{"formula": "C11H11BrS3Si", "sg": "P-1", "xc": "r²SCAN+rVV10", "splitting of the top two valence bands [eV]": 0.00}